With DFT-HSE06, we obtain for rhombohedral ScBiSbInO6 in No. 146 (at 8 GPa) a calculated smallest direct gap of 3.870 eV.
Calculations on monoclinic In2PSb in No. 8 with PET-OMAD-S (machine-learned potential) yield a lowest optical phonon at the zone centre (negative if imaginary) of 33.18 cm⁻¹.
Calculations on triclinic Ti2CoAl2 in No. 2 with DFT-r2SCAN yield a lattice constant a of 2.909 Å, a lattice constant b of 5.063 Å, a lattice constant c of 5.365 Å, a density of 4.767 g/cm³, a mean distance to the nearest neighbour of 2.510 Å and a mean distance from Co to its 8 nearest neighbours of 2.526 Å.
Calculations on hexagonal Au3Pd in No. 194 with AM05 yield a density of states within about 0.2 eV of the Fermi level of 0.315 states/eV per atom.
With DFT-r2SCAN, we obtain for VNb2Mn3 in P4/mmm a density of states within about 0.2 eV of the Fermi level of 0.315 states/eV per atom.
Calculations on hexagonal TiW2N3 in No. 186 with PBEsol+DMFT yield a largest lasting moment of a d shell in the paramagnet of 0.070 μB, a largest instantaneous moment of a d shell of 1.365 μB and a mass enhancement of the quasiparticles of 1.020.
Calculations on rhombohedral Ca2MgAl3 in No. 166 with DFT-HSE06 yield a volume of 22.9 Å³/atom.
With DFT-PBEsol, we obtain for rhombohedral LiIrSe2 in No. 166 a volume of 18.2 Å³/atom.
Calculations on CaZrN2 in R-3m with DFT-r2SCAN yield a lowest optical phonon at the zone centre (negative if imaginary) of 132.3 cm⁻¹, a mean lattice thermal conductivity at 300 K of 13.34 W/(m K), a lattice thermal conductivity across the c axis at 300 K of 15.31 W/(m K), a lattice thermal conductivity along the c axis at 300 K of 9.398 W/(m K) and a mean lattice thermal conductivity at 300 K with a single isotope of each element of 13.71 W/(m K).
Calculations on tetragonal BaHgAsH in No. 129 with DFT (LDA) yield a lowest optical phonon at the zone centre (negative if imaginary) of 41.84 cm⁻¹.
Calculations on tetragonal Ta4Nb3 in No. 139 with DFT-PBEsol (remark: without LO-TO splitting) yield a highest zone-center phonon frequency of 200 cm-1.
Calculations on ZrC in P6/mmm with DFT-r2SCAN yield a formation energy of -0.25 eV/atom. In the lab, ZrC (B1, Fm-3m) shows a formation enthalpy of -181.7 kJ/mol (298 K).
Calculations on hexagonal MgCdZnTe3 in No. 186 with DFT-PBEsol yield a lowest optical phonon at the zone centre (negative if imaginary) of 18.04 cm⁻¹.
With DFT (LDA), we obtain for monoclinic SnTaNbO6 in No. 8 a calculated band gap of 2.27 eV.
Calculations on monoclinic Sr3MoO6 in No. 12 with DFT-PBEsol yield an elastic Debye temperature of 355.7 K.
With DFT-PBEsol, we obtain for rhombohedral HfCoNiSi3 in No. 160 (at 8 GPa) (remark: without LO-TO splitting) a highest zone-center phonon frequency of 372 cm-1.
Calculations on rhombohedral TaZrCrMo3 in No. 160 (fixed HfZrCrMo3 cell) with DFT-r2SCAN (remark: without LO-TO splitting) yield a highest zone-center phonon frequency of 335 cm-1.
With MACE-MPA-0 (machine-learned potential), we obtain for hexagonal YMnPb in No. 194 a lowest optical phonon at the zone centre (negative if imaginary) of 53.56 cm⁻¹.
Calculations on orthorhombic In3AlAs3Sb in No. 25 (at 1 GPa) with DFT-HSE06 yield a lattice constant a of 4.292 Å, a lattice constant b of 8.612 Å, a lattice constant c of 6.043 Å, a density of 5.338 g/cm³, a mean distance to the nearest neighbour of 2.574 Å and a shortest distance from As to its first shell of neighbours of 2.472 Å.
With DFT (LDA), we obtain for HfMo3N4 in Pm-3m a density of states within about 0.2 eV of the Fermi level of 0.752 states/eV per atom.
With DFT-r2SCAN, we obtain for cubic NiZnAs in No. 216 a phonon-limited resistivity at 300 K of 19.2 μΩ cm.
Calculations on orthorhombic HfIr2Ga in No. 69 with SevenNet-l3i5 (machine-learned potential) yield a volume of 15.8 Å³/atom.
Calculations on rhombohedral SrThCl6 in No. 148 (strained +2.25% in shear between [11-20] and [0001]) with r²SCAN+D4 yield an energy relative to the unstrained cell of 0.578 meV/atom and a shear stress of 0.257 GPa.
Calculations on monoclinic Au2CdSiS3Te in No. 8 with TPSS (remark: doubtful: it includes the strain energy of another functional's geometry) yield a formation energy of -0.18 eV/atom.